Computed values

rev-vdW-DF2//r2SCAN+rVV10 gives W(CO)₆/fluorinated m-HfO₂(-111) (18.3 F nm⁻²) (coverage 0.76 per nm², intact) (remark: not checked against measurements; the surface is metastable, as it has a lower form; a bond of the surface opens) an Ead (negative values indicate attraction to the surface) of -0.45 eV.

transition-state theory on rev-vdW-DF2//r2SCAN+rVV10 gives the reaction Ru(tmm)(CO)3 → Ru(tmm)(CO)2* + CO (Ru(tmm)(CO)3 = tricarbonyl(trimethylenemethane)ruthenium) at a full inhibitor layer of trimethoxy(propyl)silane (bound by Si(nPr)(OMe)3 + H* → SiC5H13O2* + CH4O; 2.0 per nm²), less one molecule per cell, on amorphous TiO₂ surface bearing 4.1 OH groups per nm² (1.46 nm² cell, gas at 10 Pa) (remark: not checked against measurements; an unconfirmed saddle; one patch of a glass that a learned potential made; with estimated vibrations) a log10 of the net rate per site in s⁻¹ at 150 °C, for this reaction in the absence of competing ones of -17.7, a log10 of the net rate per site in s⁻¹ at 250 °C, for this reaction in the absence of competing ones of -14.5 and a log10 of the net rate per site in s⁻¹ at 350 °C, for this reaction in the absence of competing ones of -12.3.

LAK on r2SCAN geometries predicts that an O atom (bonded to 1 In and 2 Ga; 3.33 Å from the defect) at interstitial H (charge -1; as a hydroxyl; nearest metals In at 2.6 Å, In at 2.7 Å, Ga at 2.9 Å, Ga at 3.0 Å and Ga at 3.2 Å) in amorphous indium-gallium oxide (1:2 In:Ga) (remark: such values missed their lab check; a learned potential made the glass; metals trap two of the electrons, and in HSE06 such forms are almost never as stable as charge +1; includes a lasting rearrangement of the glass) has a ¹⁷O C_Q of 4.63 MHz.

HSE06 on r2SCAN geometries gives an H atom (neighbours Ga at 1.61 Å (which has 3 O), Zn at 1.88 Å (3 O); nearest O at 2.70 and 2.78 Å) at an O vacancy holding one H (charge -1; as H on metal; the missing O was bonded to 1 Ga and 2 Zn; nearest metals Ga at 1.8 Å, Zn at 2.0 Å, Zn at 2.7 Å, Ga at 3.0 Å and Ga at 3.3 Å) in a-InGaZnO₄ (cooling rate 3 K/ps) (remark: such values missed their lab check, which had only other elements; a learned potential made the glass; metals trap two of the electrons, and in HSE06 such forms are almost never as stable as charge +1; includes a lasting rearrangement of the glass) a C_Q(²H) of 0.059 MHz and an EFG asymmetry parameter η of 0.43.

r2SCAN+rVV10//rev-vdW-DF2 predicts that CO₂* → CO* + O* on Ru(0001) with 9.8 × 10¹⁴ O atoms/cm² present beforehand (1.02 nm² cell) (remark: not checked against measurements) has a reaction energy E_rxn, non-interacting separate adsorbates of -0.62 eV.

r2SCAN on PBEsol geometries predicts that Al lattice sites left vacant at random in OsAl in Pm-3m (6.1 per 100 lattice sites, or 12% of the Al sites) has a DOS at EF of 0.66 states/(eV atom).

RPBE on rescaled r2SCAN geometries predicts that C bound to the Al vacancy in cobalt aluminide (CoAl) in Pm-3m (remark: not checked against measurements; run without spin, though r2SCAN would give the crystal moments) has a common logarithm of the vacancy content per matrix atom that puts half of the C in C–vacancy complexes at 100 °C of -29.1, a common logarithm of the vacancy content per matrix atom that puts half of the C in C–vacancy complexes at 400 °C of -16.5 and a common logarithm of the vacancy content per matrix atom that puts half of the C in C–vacancy complexes at 800 °C of -10.6.

HISS gives W on Hf's site in HfZrO4 in Pc (net spin 1 μB at charge -5 and 0 μB at charge -6) (remark: one charge is never the lowest (negative U); the same atoms are lower as another defect; an unsure charge correction) a configuration coordinate displacement ΔQ for the -5/-6 transition of 5.57 amu^½ Å and a peak atomic displacement for the -5/-6 charge-state pair of 0.38 Å.

RPBE//rev-vdW-DF2 predicts that the surface reaction TiCl₄* + AlH₂* → AlH₂Cl* + TiCl₃* on the Al-terminated γ-TiAl(110) surface has an activation barrier from reactants adsorbed at infinite separation of 0.39 eV.

r2SCAN + T-matrix and Boltzmann transport predicts that a Ca substitutional on Si in 4H-silicon carbide (4H polytype, quasi-cubic (k) Si site, charge -2, no free-carrier scattering, 1e20 defects/cm³, averaged over directions) (remark: this method missed its lab check on dopants that give free carriers; the defect's scattering is probably a little low) has a lattice thermal conductivity κL at 300 K for a boundary mean free path of 20 nm of 24.9 W m-1 K-1, a lattice thermal conductivity κL at 300 K for a boundary mean free path of 100 nm of 52.1 W m-1 K-1 and a lattice thermal conductivity κL at 300 K for a boundary mean free path of 1000 nm of 89.1 W m-1 K-1.

HSE06 (partly with r2SCAN force constants) + T-matrix and Boltzmann transport predicts that S on P's site in zinc-blende InP in F-43m (charge +1, no free-carrier scattering, 1e20 defects/cm³) (remark: the same calculation in r2SCAN missed its lab check on dopants that give free carriers) has an average phonon-defect scattering rate at 0.5 THz due to the mass difference only of 4e-06 ns⁻¹, an average phonon-defect scattering rate at 1 THz due to the mass difference only of 7.9e-05 ns⁻¹, an average phonon-defect scattering rate at 1.5 THz due to the mass difference only of 0.00064 ns⁻¹, an average phonon-defect scattering rate at 2 THz due to the mass difference only of 0.0035 ns⁻¹ and an average phonon-defect scattering rate at 3 THz due to the mass difference only of 0.0024 ns⁻¹.

HSE06 gives Sc₃TlB in Pm-3m (r2SCAN structure) an areal ballistic conductance for transport normal to the (001) plane of 0.413 ×10¹⁵ S/m², an areal ballistic conductance for transport normal to the (110) plane of 0.390 ×10¹⁵ S/m² and an areal ballistic conductance for transport normal to the (111) plane of 0.387 ×10¹⁵ S/m².